Computed values

r²SCAN + Landauer transport run on O at the Σ9 (114)[1-10] symmetric tilt boundary in body-centred cubic W, interstitial, 1.17 solute atoms per nm² (remark: this method missed its lab check on pure metals' clean boundaries; may not be converged) finished: change in specific resistance relative to the clean grain boundary = 0.060 fΩ m², RA = 1.39 fΩ m², mean electron reflectance = 54.7 %, area-normalized Landauer conductance = 0.3945 ×10¹⁵ S/m²
PBEsol + Landauer transport run on Ta impurity at the fcc Ir Σ9 (221)[1-10] symmetric tilt GB, substituting for Ir, 1.13 solute atoms per nm² (remark: the same calculation in r2SCAN missed its lab check on pure metals' clean boundaries; may not be converged) finished: change in specific resistance relative to the clean grain boundary = 0.058 fΩ m², RA = 0.669 fΩ m², mean electron reflectance = 56.9 %, area-normalized Landauer conductance = 0.8514 ×10¹⁵ S/m²